Computed values

When CH₃NC(CH)O on Ru(101̄1) is calculated with rev-vdW-DF2, the total net Bader charge summed over the adsorbate atoms is -0.77 e, the adsorption-induced work function change at a coverage of one adsorbate per 0.93 nm² is 0.30 eV and the highest harmonic vibrational frequency of the adsorbate is 3009 1/cm.